First-principles data

At the rVV10 level, C5H12N2S in P21/c (remark: doubtful) shows a conduction-band effective mass of 3.29 m_e.

According to rev-vdW-DF2, orthorhombic AgCoCl₃ in Cmc2₁ has a conduction-band effective mass of 2.26 m_e.

According to DFT (LDA), trigonal W₂Mo₂SSe₇ in P3m1 has a conduction-band effective mass of 0.69 m_e.

At the DFT-PBEsol level, trigonal CsSnPBr₆ in P312 shows a conduction-band effective mass of 0.64 m_e.

According to optPBE-vdW, orthorhombic CsRbLi₂Br₄ in Imm2 (under +3.6% shear between [100] and [010]) has a conduction-band effective mass of 0.38 m_e.

At the rVV10 level, triclinic C₁₀H₁₀O₄S₂ in P-1 (under 4 GPa pressure) (remark: doubtful) shows a conduction-band effective mass of 1.43 m_e.

At the DFT (LDA) level, cubic LiNbRhGa in F-43m shows a conduction-band effective mass of 0.26 m_e.

At the HSE06+D3 level, triclinic C₁₀H₁₂P₂O₄ in P-1 (under 0.5 GPa pressure) shows a conduction-band effective mass of 1.44 m_e.

At the r²SCAN+D3(BJ) level, rhombohedral MgSc₂S₄ in R-3m (under +3.6% shear between [11-20] and [1-100]) shows a conduction-band effective mass of 1.47 m_e.

At the DFT-HSE06 level, tetragonal GaAl₄P₄As in I-4 (remark: doubtful) shows a conduction-band effective mass of 0.32 m_e.

At the DFT-PBEsol level, orthorhombic PbGe₂SSe₂ in Imm2 shows a conduction-band effective mass of 0.16 m_e.

According to EV93, monoclinic Hg₃Zn₂S₅ in Cm has a conduction-band effective mass of 0.12 m_e.

According to SOGGA, tetragonal Sr₂Lu₂O₅ in P4/mmm has a conduction-band effective mass of 0.35 m_e.

According to DFT-PBEsol, trigonal BaSr₂Ti₃O₉ in P-3m1 (+2.4% [11-20] uniaxial strain) (remark: doubtful: the result may have an error that comes from the set-up or the analysis) has a conduction-band effective mass of 0.55 m_e.

According to rSCAN, monoclinic C₁₂H₆N₂O₂S₂ in P2₁/c (under 6 GPa pressure) (remark: doubtful) has a conduction-band effective mass of 1.39 m_e.

According to DFT-PBEsol, rhombohedral Sr₂HfPbO₆ in R3 has a conduction-band effective mass of 0.50 m_e.